DFT results

According to RPBE, Mg diffusion in bulk fcc Cu (remark: the same calculation in r2SCAN missed its lab check) has an energy penalty for substitutional occupancy by Mg relative to its most stable state there of 0.00 eV and a relative stability of the Mg_Cu–V_Cu pair (energy above the most stable Mg state there) of 0.89 eV.
At the DFT-r2SCAN level, magnesium grain-boundary diffusion along the CSL Σ5 (310)[001] symmetric tilt boundary in face-centred cubic aluminum (remark: this method missed its lab check) shows an energy penalty for substitutional occupancy by Mg relative to its most stable state there of 0.00 eV, a relative stability of the Mg_Al–V_Al pair (energy above the most stable Mg state there) of 0.56 eV and an E(Mg interstitial or interstitialcy) − E(most stable Mg state there) of 0.47 eV.